## interfacial Zn occupying the Ga site at the Ag(110)/GaAs(110) contact, 2.2·10¹⁴ at./cm²
r2SCAN results
remark: an idealized interface; this method failed its lab check on Si and Ge
shift of the electron barrier (doped less clean): 0.03 eV

## Y in place of Ti at the interface of C49-TiSi2(010) on Si(001), 0.84×10¹⁴ per cm²
r2SCAN results
remark: an idealized interface; this method failed its lab check
shift of the electron barrier (doped less clean): 0.00 eV